First-principles data

O atom loss from gaseous SiO(OH) to form Si(OH) by B2GP-PLYP-D3(BJ)//ωB97X-D3(BJ) (remark: not checked against measurements) => BDE at 0 K 5.69 eV
O atom loss from gaseous MnOCl to form MnCl by CCSD(T)//ωB97X-D3(BJ) (remark: not checked against measurements) => BDE at 0 K 3.95 eV
gas-phase dissociation MoCl2(PMe3) → MoCl2 + PMe3 by B2GP-PLYP-D3(BJ)//ωB97X-D3(BJ) (remark: not checked against measurements) => BDE at 0 K 1.93 eV
O atom loss from gaseous MoO2I to form MoOI by B2GP-PLYP-D3(BJ)//ωB97X-D3(BJ) (remark: not checked against measurements) => BDE at 0 K 6.53 eV
gas-phase dissociation Ir(allyl)(CO)3 → Ir(allyl)(CO)2 + CO by r2SCAN-D4//ωB97X-D3(BJ) (remark: not checked against measurements) => BDE at 0 K 1.03 eV
F atom loss from gaseous BOF2 to form BOF by ωB97M-V//ωB97X-D3(BJ) (remark: not checked against measurements) => BDE at 0 K 3.15 eV
H atom loss from gaseous TiH2F to form TiHF by CCSD(T)//ωB97X-D3(BJ) (remark: not checked against measurements) => BDE at 0 K 2.79 eV
gas-phase dissociation GeMeCl3 → GeCl3 + CH3 by B2GP-PLYP-D3(BJ)//ωB97X-D3(BJ) (remark: not checked against measurements) => BDE at 0 K 3.33 eV
the gas-phase dissociation RuMeF3 → RuF3 + CH3 by ωB97M-V//ωB97X-D3(BJ) (remark: not checked against measurements; a ground state's spin is unsure) => BDE at 0 K 2.02 eV
the gas-phase dissociation AlMe2(OiPr) → AlMe(OiPr) + CH3 by ωB97M-V//ωB97X-D3(BJ) (remark: not checked against measurements) => BDE at 0 K 3.64 eV
symmetric cleavage of gas-phase (COF)2 to give FCO + FCO, parent molecule: oxalyl fluoride by ωB97M-V//ωB97X-D3(BJ) (remark: not checked against measurements) => BDE at 0 K 3.70 eV
Nb(OH)2 + OH dissociation channel of the isolated Nb(OH)3 molecule by r2SCAN-D4//ωB97X-D3(BJ) (remark: not checked against measurements; a ground state's spin is unsure) => BDE at 0 K 4.23 eV
gas-phase dissociation GaH2(NHtBu) → GaH2 + NHtBu by CCSD(T)//ωB97X-D3(BJ) (remark: not checked against measurements) => BDE at 0 K 3.84 eV
gas-phase dissociation SiCl2(OiPr) → SiCl2 + OiPr by PBE0-D3(BJ)//ωB97X-D3(BJ) (remark: not checked against measurements) => BDE at 0 K 3.11 eV
MgI + NH2 dissociation channel of the isolated MgI(NH2) molecule by CCSD(T)//ωB97X-D3(BJ) (remark: not checked against measurements) => BDE at 0 K 3.57 eV
H atom loss from gaseous C4H2 to form CHCCC, parent molecule: butadiyne by B2GP-PLYP-D3(BJ)//ωB97X-D3(BJ) (remark: not checked against measurements) => BDE at 0 K 5.69 eV
the gas-phase dissociation Si(O)HBr → SiOBr + H by CCSD(T)//ωB97X-D3(BJ) (remark: not checked against measurements) => BDE at 0 K 3.49 eV
I atom loss from gaseous OsI4 to form OsI3 by B2GP-PLYP-D3(BJ)//ωB97X-D3(BJ) (remark: not checked against measurements) => BDE at 0 K 2.64 eV
I atom loss from gaseous CFClBrI to form CFClBr by B2GP-PLYP-D3(BJ)//ωB97X-D3(BJ) (remark: not checked against measurements) => BDE at 0 K 1.83 eV
gas-phase dissociation Fe(CO)3(CNMe) → Fe(CO)2(CNMe) + CO, CNMe: methyl isocyanide by PBE0-D3(BJ)//ωB97X-D3(BJ) (remark: not checked against measurements; a ground state's spin is unsure) => BDE at 0 K 1.44 eV
HfCl(OH) + OH dissociation channel of the isolated HfCl(OH)2 molecule by r2SCAN-D4//ωB97X-D3(BJ) (remark: not checked against measurements; the spin-orbit correction may lower a closed shell slightly too much) => BDE at 0 K 5.74 eV
O atom loss from gaseous ReOF2 to form ReF2 by B2GP-PLYP-D3(BJ)//ωB97X-D3(BJ) (remark: not checked against measurements) => BDE at 0 K 7.02 eV
Cl atom loss from gaseous TiClI to form TiI by CCSD(T)//ωB97X-D3(BJ) (remark: not checked against measurements) => BDE at 0 K 5.16 eV
the gas-phase dissociation Si(nBu)Cl2 → Si(nBu)Cl + Cl by r2SCAN-D4//ωB97X-D3(BJ) (remark: not checked against measurements) => BDE at 0 K 3.67 eV